First-principles data

ωB97M-V//ωB97X-D3(BJ) predicts that the gas-phase dissociation HCOOMe⁻ (in loosely held pieces) → CH2OCHO + H⁻ (parent molecule: methyl formate) (remark: not checked against measurements; the ion is at best metastable) has a reaction energy for dissociation at 0 K of 3.23 eV.
ωB97M-V//ωB97X-D3(BJ) predicts that the gas-phase dissociation Ta(NtBu)H3⁺ (rearranged) → Ta(NtBu)H2 + H⁺ (remark: not checked against measurements) has a reaction energy for dissociation at 0 K of 8.85 eV.